Computed values

## Li4FeNbPo2O12 (P1)
DFT (r2SCAN) results
n(O 2p) per atom summed over filled states: 5.0
occupied O 2p band centre relative to the VBM: -2.62 eV

## Rb4RhAsCl12 (P4/mmm)
r²SCAN+rVV10 results
n(As 4p) per atom summed over filled states: 2.4
n(Cl 3p) per atom summed over filled states: 5.4
centroid of the occupied Cl 3p PDOS (EF = 0): -2.60 eV

## Bi2CoRhO6 (P21/c)
hybrid DFT (HSE06) results
size of the largest magnetic moment inside any cobalt atomic sphere: 2.58 Bohr magnetons
size of the largest magnetic moment inside any rhodium atomic sphere: 0.43 Bohr magnetons

## Sr₂Pt₆AlP (R-3m)
DFT (r2SCAN) results
real part ε1 of the complex permittivity for 633 nm light: 4.0
imaginary part of the relative permittivity at 633 nm: 17

## Sr4HfP4 (P-43n)
r²SCAN+rVV10 results
distance to the convex hull: 0.0 meV/atom
cohesion energy: 4.52 eV/atom
ρ_calc: 4.19 g/cm^3
E_form (SOC): -1.334 eV/atom

## hexagonal FeInO₃ (P6₃/mmc)
r²SCAN+U shifted to the HSE06 gap results
ordinary index no at 589 nm (E ⊥ c): 2.20
index of refraction along c at a wavelength of 589 nm: 2.21

## PdPtCuAu (P4mm)
DFT (r2SCAN) results
volume per atom: 14.8 Å³/atom

## ScZnAlSn (Pmmm)
DFT (r2SCAN) results
Sc-3d N(EF) per eV per Sc atom: 0.65
Zn-3d N(EF) per eV per Zn atom: 0.010
Al-3p N(EF) per eV per Al atom: 0.23
Sn-5s N(EF) per eV per Sn atom: 0.064
Sn-5p N(EF) per eV per Sn atom: 0.21

## LiAg₃Pt₂O₆ (C2/m)
hybrid DFT (HSE06) results
theoretical band gap: 2.27 eV

## LaMnN₃ (Cmcm)
DFT (r2SCAN) results
volume per atom: 13.3 Å³/atom

## C₆H₈FNO₂ (P4₁)
r²SCAN+rVV10 results
ΔE(VB1–VB2): 0.00 eV

## SrCaZn₂In₂ (P-3m1)
DFT (r2SCAN) results
remark: metallic, and in good metals electrons carry most of the heat
K/G: 1.28
speed of longitudinal sound waves: 4.09 km/s
shear wave velocity: 2.53 km/s
Debye sound velocity vD: 2.79 km/s
TD: 282 K
minimum lattice thermal conductivity κ_min: 0.59 W/(m·K)

## Mg₃Ag₄Ga (I4/mmm)
DFT (r2SCAN) results
11 component of the elastic stiffness tensor in Voigt notation: 137 GPa
12 component of the elastic stiffness tensor in Voigt notation: 25.6 GPa
13 component of the elastic stiffness tensor in Voigt notation: 69.1 GPa
33 component of the elastic stiffness tensor in Voigt notation: 91.3 GPa
44 component of the elastic stiffness tensor in Voigt notation: 53.9 GPa
66 component of the elastic stiffness tensor in Voigt notation: 13.3 GPa

## RbLi₂As (Pmmn)
r²SCAN with spin–orbit coupling results
VB spin splitting: 0.00 meV
spin-splitting coefficient αVB: 0.00 eV Å
magnitude of the conduction-band spin splitting: 0.00 meV
conduction-band spin-splitting coefficient α: 0.00 eV Å

## Ba₄CoTa₁₀O₃₀ (Imm2)
r²SCAN+U results
average Ba Bader charge: 1.65 e
average Co Bader charge: 1.42 e
average Ta Bader charge: 3.06 e
average O Bader charge: -1.29 e

## MnGaSi (I4/mmm)
DFT (r2SCAN) results
Mn-3d N(EF) per eV per Mn atom: 0.85
Ga-4s N(EF) per eV per Ga atom: 0.028
Ga-4p N(EF) per eV per Ga atom: 0.25
Si-3p N(EF) per eV per Si atom: 0.052